Q: What does r²SCAN give for Ta<sub>2</sub>TiSe<sub>4</sub> (No. 12)?
A: The volume is 20.0 Å³/atom.

Task: estimate the r²SCAN result for SnTeSe (Pmn21).
Answer: volume 31.9 Å³/atom